Computed values

We ran HSE06@PBE on an ordered Ga$_{0.8}$Al$_{0.2}$P(100) slab (No. 82) (t$_{film}$ = 17.4 Å) and found that its electron affinity is 3.19 eV.
We ran SevenNet-0 (machine-learned potential) on an alpha-cristobalite SiO$_{2}$(001) slab (No. 92) (t$_{film}$ = 8.9 Å) and found that its surface energy is 1.90 J/m2. As measured, SiO2 (amorphous) has a mean surface energy of 0.26 J/m² (siloxane (Si-O-Si) surface).